{"compound": "the reaction MoOCl4* → MoOCl3* + Cl* on Mo(110) precovered with 8.0 Cl per nm²", "system": "1.12 nm² cell", "method": "harmonic transition-state theory on optB88-vdW//rev-vdW-DF2", "remark": "the same calculation in rev-vdW-DF2 missed its lab check on clean surfaces' barriers; the layer rearranges into a higher form than its reference, and a lower one may exist; an adsorbed state may be short-lived; only an estimate, as no saddle converged; may be too fast, as any rise to the separated fragments isn't counted", "log10(k1/s⁻¹), forward step, T = 200 °C": 11.5, "log10(k1/s⁻¹), forward step, T = 300 °C": 12.0, "log10(k1/s⁻¹), forward step, T = 400 °C": 12.4}
{"compound": "reaction Mo(N(CH3)2)2* → Mo(CH3NCH2)(N(CH3)2)* + H* on Mo/N-terminated β-Mo2N(001)", "method": "harmonic transition-state theory on optB88-vdW//rev-vdW-DF2", "remark": "the same calculation in rev-vdW-DF2 missed its lab check on barriers; the barrier may be too low, as DFT didn't follow the whole path", "log10(k1/s⁻¹), forward step, T = 200 °C": 6.8, "log10(k1/s⁻¹), forward step, T = 300 °C": 7.9, "log10(k1/s⁻¹), forward step, T = 400 °C": 8.7, "log10 of the reverse rate coefficient in s⁻¹ per surface site at 300 °C, for unit coverages of the reacting species": 4.9}
{"compound": "the reaction CHCCHO* + O* → CHCCO* + OH* on Cu(111)", "method": "harmonic transition-state theory on RPBE//rev-vdW-DF2", "log10 k_fwd (s⁻¹ per site, unit coverages) at 200 °C": 5.7, "log10 k_fwd (s⁻¹ per site, unit coverages) at 300 °C": 7.2, "log10 k_fwd (s⁻¹ per site, unit coverages) at 400 °C": 8.2, "log10 of the reverse rate coefficient in s⁻¹ per surface site at 300 °C, for unit coverages of the reacting species": 3.1}
{"compound": "the reaction MoOCl4* → MoOCl3* + Cl* on Si-terminated hexagonal MoSi2(10-11)", "method": "harmonic transition-state theory on r²SCAN+rVV10//rev-vdW-DF2", "remark": "the same calculation in rev-vdW-DF2 missed its lab check on barriers; it probably has a faster way to split", "log10(k1/s⁻¹), forward step, T = 200 °C": 11.2, "log10(k1/s⁻¹), forward step, T = 300 °C": 11.5, "log10(k1/s⁻¹), forward step, T = 400 °C": 11.7, "log10 of the reverse rate coefficient in s⁻¹ per surface site at 300 °C, for unit coverages of the reacting species": 5.2, "log10 of the probability of reaction per surface impingement from the gas at 300 °C": 0.0}
{"compound": "NH3* + F* → NH2* + HF* on Si-terminated CoSi2(111)", "method": "harmonic transition-state theory on rev-vdW-DF2", "remark": "this method missed its lab check on barriers; a lower minimum lies just before the saddle", "log10 k_fwd (s⁻¹ per site, unit coverages) at 200 °C": 0.4, "log10 k_fwd (s⁻¹ per site, unit coverages) at 300 °C": 2.6, "log10 k_fwd (s⁻¹ per site, unit coverages) at 400 °C": 4.1}
{"compound": "the reaction Hf(N(CH3)2)* → Hf(CH3NCH2)* + H* on Hf/N-terminated HfN(100)", "method": "harmonic transition-state theory on r²SCAN+rVV10//rev-vdW-DF2", "remark": "the same calculation in rev-vdW-DF2 missed its lab check on barriers; the program warned about an electronic state; the barrier may be too low, as DFT didn't follow the whole path", "log10(k1/s⁻¹), forward step, T = 200 °C": 7.9, "log10(k1/s⁻¹), forward step, T = 300 °C": 8.8, "log10(k1/s⁻¹), forward step, T = 400 °C": 9.4, "log10 of the reverse rate coefficient in s⁻¹ per surface site at 300 °C, for unit coverages of the reacting species": 5.0}
{"compound": "the reaction H2* + O* → OH* + H* on Si-terminated Mo3Si(110)", "method": "harmonic transition-state theory on optB88-vdW//rev-vdW-DF2", "remark": "the same calculation in rev-vdW-DF2 missed its lab check on barriers", "log10 k_fwd (s⁻¹ per site, unit coverages) at 200 °C": 7.6, "log10 k_fwd (s⁻¹ per site, unit coverages) at 300 °C": 8.5, "log10 k_fwd (s⁻¹ per site, unit coverages) at 400 °C": 9.1, "log10 of the reverse rate coefficient in s⁻¹ per surface site at 300 °C, for unit coverages of the reacting species": 10.2}
{"compound": "dissociation of adsorbed CH3C(O)CHC(CH2)O into adsorbed CH2C(O)CHC(CH2)O and H on Ni(111)", "method": "harmonic transition-state theory on optB88-vdW//rev-vdW-DF2", "remark": "the same calculation in rev-vdW-DF2 missed its lab check on barriers", "log10(k1/s⁻¹), forward step, T = 200 °C": 7.0, "log10(k1/s⁻¹), forward step, T = 300 °C": 8.0, "log10(k1/s⁻¹), forward step, T = 400 °C": 8.7, "log10 of the reverse rate coefficient in s⁻¹ per surface site at 300 °C, for unit coverages of the reacting species": 8.3}
{"compound": "reaction chain-C6* → 2 CCC* on Al/Co-terminated CoAl(110)", "system": "chain-C6: a chain of bare carbon atoms", "method": "harmonic transition-state theory on optB88-vdW//rev-vdW-DF2", "remark": "the same calculation in rev-vdW-DF2 missed its lab check on barriers", "log10(k1/s⁻¹), forward step, T = 200 °C": -6.6, "log10(k1/s⁻¹), forward step, T = 300 °C": -3.4, "log10(k1/s⁻¹), forward step, T = 400 °C": -1.1}
{"compound": "cyclo[CH2CH2CH2CHCH](ads) → cyclo[CH2CH2CHCHCH](ads) + H(ads) on the Ni-terminated (100) surface of δ-Ni2Si, indexed with b < a < c", "method": "harmonic transition-state theory on RPBE//rev-vdW-DF2", "log10(k1/s⁻¹), forward step, T = 200 °C": 3.7, "log10(k1/s⁻¹), forward step, T = 300 °C": 5.4, "log10(k1/s⁻¹), forward step, T = 400 °C": 6.6, "log10 of the reverse rate coefficient in s⁻¹ per surface site at 300 °C, for unit coverages of the reacting species": 8.9, "log10 of the probability of reaction per surface impingement from the gas at 300 °C": -7.9}
{"compound": "surface reaction CH2CHCH2_ads → CH2CHCH_ads + H_ads on NiSi(111), Ni/Si termination", "method": "harmonic transition-state theory on r²SCAN+rVV10//rev-vdW-DF2", "remark": "the same calculation in rev-vdW-DF2 missed its lab check on barriers; the barrier may be too low, as DFT didn't follow the whole path", "log10(k1/s⁻¹), forward step, T = 200 °C": 0.8, "log10(k1/s⁻¹), forward step, T = 300 °C": 3.0, "log10(k1/s⁻¹), forward step, T = 400 °C": 4.6, "log10 of the reverse rate coefficient in s⁻¹ per surface site at 300 °C, for unit coverages of the reacting species": 4.2}
{"compound": "the reaction CH3OH* → CH3* + OH* on Ir(211)", "method": "harmonic transition-state theory on optB88-vdW//rev-vdW-DF2", "remark": "the same calculation in rev-vdW-DF2 missed its lab check on barriers", "log10(k1/s⁻¹), forward step, T = 200 °C": -1.7, "log10(k1/s⁻¹), forward step, T = 300 °C": 0.8, "log10(k1/s⁻¹), forward step, T = 400 °C": 2.6, "log10 of the reverse rate coefficient in s⁻¹ per surface site at 300 °C, for unit coverages of the reacting species": -9.3, "log10 of the probability of reaction per surface impingement from the gas at 300 °C": -7.6}
{"compound": "the reaction Al(CH3)3Cl* + WCl4* → Al(CH3)2Cl* + W(CH3)Cl4* on W(110)", "method": "harmonic transition-state theory on rev-vdW-DF2", "remark": "this method missed its lab check on barriers; a bond is so stretched that an adsorbate may be little more than its pieces; the barrier may be far too high, as the path may not begin at the reactant's lowest pose; the path may not begin at the reactant's pose; only an estimate, as no saddle converged", "log10 k_fwd (s⁻¹ per site, unit coverages) at 200 °C": -4.7, "log10 k_fwd (s⁻¹ per site, unit coverages) at 300 °C": -1.4, "log10 k_fwd (s⁻¹ per site, unit coverages) at 400 °C": 0.9}
{"compound": "reaction Ti(NH2)CpCl2* + H* → Ti(NH2)CpCl* + HCl* on N/Ti-terminated TiN(100)", "method": "harmonic transition-state theory on optB88-vdW//rev-vdW-DF2", "remark": "the same calculation in rev-vdW-DF2 missed its lab check on barriers; only an estimate, as no saddle converged; a reactant or product has no intact minimum", "log10 k_fwd (s⁻¹ per site, unit coverages) at 200 °C": -14.6, "log10 k_fwd (s⁻¹ per site, unit coverages) at 300 °C": -9.5, "log10 k_fwd (s⁻¹ per site, unit coverages) at 400 °C": -5.9}
{"compound": "reaction Ru(C6H6)(chd)* → Ru(chd)* + C6H6* on Ru(0001)", "system": "chd: 1,3-cyclohexadiene", "method": "harmonic transition-state theory on optB88-vdW//rev-vdW-DF2", "remark": "the same calculation in rev-vdW-DF2 missed its lab check on barriers; the path may rise further; only an estimate, as no saddle converged", "log10(k1/s⁻¹), forward step, T = 200 °C": 1.9, "log10(k1/s⁻¹), forward step, T = 300 °C": 3.8, "log10(k1/s⁻¹), forward step, T = 400 °C": 5.1, "log10 of the reverse rate coefficient in s⁻¹ per surface site at 300 °C, for unit coverages of the reacting species": -18.7, "log10 of the probability of reaction per surface impingement from the gas at 300 °C": -0.1}
{"compound": "the reaction SiH3CH3* → CH3* + SiH3* on Si-terminated C49-TiSi2(021) (axes a < c < b)", "method": "harmonic transition-state theory on r²SCAN+rVV10//rev-vdW-DF2", "remark": "the same calculation in rev-vdW-DF2 missed its lab check on barriers", "log10(k1/s⁻¹), forward step, T = 200 °C": -3.8, "log10(k1/s⁻¹), forward step, T = 300 °C": -1.1, "log10(k1/s⁻¹), forward step, T = 400 °C": 0.8, "log10 of the reverse rate coefficient in s⁻¹ per surface site at 300 °C, for unit coverages of the reacting species": -11.4, "log10 of the probability of reaction per surface impingement from the gas at 300 °C": -14.1}
{"compound": "reaction Ti(N(CH3)2)2(Cp)* → Ti(N(CH3)2)(Cp)* + N(CH3)2* on Al-terminated Al3Ti(110)", "method": "harmonic transition-state theory on optB88-vdW//rev-vdW-DF2", "remark": "the same calculation in rev-vdW-DF2 missed its lab check on barriers", "log10(k1/s⁻¹), forward step, T = 200 °C": 7.9, "log10(k1/s⁻¹), forward step, T = 300 °C": 8.8, "log10(k1/s⁻¹), forward step, T = 400 °C": 9.5, "log10 of the reverse rate coefficient in s⁻¹ per surface site at 300 °C, for unit coverages of the reacting species": 4.0}
{"compound": "IrH(PF3)4* + H* → Ir(PF3)4* + H2* on IrAl(110) (Al/Ir termination)", "method": "harmonic transition-state theory on r²SCAN+rVV10//rev-vdW-DF2", "remark": "the same calculation in rev-vdW-DF2 missed its lab check on barriers; only an estimate, as no saddle converged", "log10 k_fwd (s⁻¹ per site, unit coverages) at 200 °C": -11.5, "log10 k_fwd (s⁻¹ per site, unit coverages) at 300 °C": -7.5, "log10 k_fwd (s⁻¹ per site, unit coverages) at 400 °C": -4.7, "log10 of the reverse rate coefficient in s⁻¹ per surface site at 300 °C, for unit coverages of the reacting species": -10.4}
{"compound": "the reaction CH2C(CH)CH2* → CH2CCH2* + CH* on Si-terminated tetragonal WSi2(112)", "method": "harmonic transition-state theory on RPBE//rev-vdW-DF2", "remark": "the barrier may be too low, as DFT didn't follow the whole path", "log10(k1/s⁻¹), forward step, T = 200 °C": -2.6, "log10(k1/s⁻¹), forward step, T = 300 °C": 0.1, "log10(k1/s⁻¹), forward step, T = 400 °C": 2.0}
{"compound": "MoBr_ads + H_ads -> Mo_ads + HBr_ads on Mo5Si3(110) (Si-terminated)", "method": "harmonic transition-state theory on optB88-vdW//rev-vdW-DF2", "remark": "the same calculation in rev-vdW-DF2 missed its lab check on barriers; the saddle is mainly another motion than the bond's breaking", "log10 k_fwd (s⁻¹ per site, unit coverages) at 200 °C": -12.5, "log10 k_fwd (s⁻¹ per site, unit coverages) at 300 °C": -7.8, "log10 k_fwd (s⁻¹ per site, unit coverages) at 400 °C": -4.4, "log10 of the reverse rate coefficient in s⁻¹ per surface site at 300 °C, for unit coverages of the reacting species": 12.5}
{"compound": "dissociation of adsorbed SiHCl into adsorbed SiH and Cl on Co(0001)", "method": "harmonic transition-state theory on optB88-vdW//rev-vdW-DF2", "remark": "the same calculation in rev-vdW-DF2 missed its lab check on barriers", "log10(k1/s⁻¹), forward step, T = 200 °C": 11.6, "log10(k1/s⁻¹), forward step, T = 300 °C": 11.7, "log10(k1/s⁻¹), forward step, T = 400 °C": 11.8, "log10 of the reverse rate coefficient in s⁻¹ per surface site at 300 °C, for unit coverages of the reacting species": 7.6}
{"compound": "cyclo[CH(SiCl2)CHCHCHCH](ads) → cyclo[CH(SiCl)CHCHCHCH](ads) + Cl(ads) over Si-terminated NbSi2 (10-12)", "method": "harmonic transition-state theory on RPBE//rev-vdW-DF2", "log10(k1/s⁻¹), forward step, T = 200 °C": 11.4, "log10(k1/s⁻¹), forward step, T = 300 °C": 11.6, "log10(k1/s⁻¹), forward step, T = 400 °C": 11.8, "log10 of the reverse rate coefficient in s⁻¹ per surface site at 300 °C, for unit coverages of the reacting species": 7.5}
{"compound": "reaction HCN* → CN* + H* on Si-terminated ZrSi2(021) (axes c < a < b)", "method": "harmonic transition-state theory on rev-vdW-DF2", "remark": "this method missed its lab check on barriers; the surface itself rearranges", "log10(k1/s⁻¹), forward step, T = 200 °C": 1.5, "log10(k1/s⁻¹), forward step, T = 300 °C": 3.6, "log10(k1/s⁻¹), forward step, T = 400 °C": 5.1, "log10 of the reverse rate coefficient in s⁻¹ per surface site at 300 °C, for unit coverages of the reacting species": 1.1, "log10 of the probability of reaction per surface impingement from the gas at 300 °C": 0.0}
{"compound": "CHCHCHCCH* → CHCHCH* + CHC* over the Si-terminated (011) facet of IrSi (b < a < c)", "method": "harmonic transition-state theory on rev-vdW-DF2", "remark": "this method missed its lab check on barriers", "log10(k1/s⁻¹), forward step, T = 200 °C": 0.2, "log10(k1/s⁻¹), forward step, T = 300 °C": 2.6, "log10(k1/s⁻¹), forward step, T = 400 °C": 4.2, "log10 of the reverse rate coefficient in s⁻¹ per surface site at 300 °C, for unit coverages of the reacting species": 5.4}